Simulation summary

[crystal optics for second-harmonic generation (r²SCAN+rVV10's bands, shifted to HSE06's gap)] AlBiO3 [Cm], wavelength: 1064: birefringence at 1064 nm = 0.260, min. phase-matched λ2ω = 402 nm